DFT results

When the band of the Ge-N stretch of NH2 bonded to Ge (mixed with the wag of NH2 bonded to Ge; one mode per cell) at the reacting site after the step NH3(g) → NH2* + H* (at the two atoms of one dimer (bare Ge and bare Ge)) on (2×1) Si(001) with H termination everywhere else (2.4 nm² per periodic cell) is calculated with rev-vdW-DF2 (remark: not checked against measurements; the product may have lower forms), the integrated IR absorption intensity per cell, polarised along the surface normal is 1.1 km/mol. When the band of the antisymmetric C-H stretch of CH3 bonded to O (6 modes per cell) at the reacting site before the step O-Hf(OMe)3* + H2O → O-Hf(OH)(OMe)2* + MeOH (earlier: Hf(OMe)4 monomer binds at O-H and loses OMe as MeOH) on (101) surface of α-cristobalite SiO2 with 4.9 Q³ silanols/nm² (1.6 nm² per periodic cell) is calculated with PBEsol (remark: not checked against measurements), the integrated IR absorption intensity per cell, polarised along the surface normal is 24 km/mol. We ran rev-vdW-DF2 on the band of the bend of NH bonded to two Si (the higher in wavenumber of 2 such; 2 modes per cell) at the reacting site before the step N-H* + MoCl5 → N-MoCl4* + HCl on NH2/NH-terminated β-Si3N4(0001) (6.0 NH2 nm⁻², 6.0 NH nm⁻²) (1.5 nm² per periodic cell) (remark: not checked against measurements) and found that its integrated IR absorption intensity per cell, polarised along the surface normal is 25 km/mol. When the band of the C-C stretch of CH3 bonded to C (mixed with the skeletal bend at C bonded to three C and Pt; skeletal bend at Pt bonded to seven C and two Ru; one mode per cell) at the reacting site after the step Pt(MeCp)Me3 → Pt(MeCp)Me2* + Me* on ruthenium(0001) carrying a quarter monolayer of oxygen in hcp hollows, (2×2) (1.0 nm² per periodic cell) is calculated with PBEsol (remark: not checked against measurements; the product may have lower forms), the integrated IR absorption intensity per cell, polarised along the surface normal is 0.1 km/mol.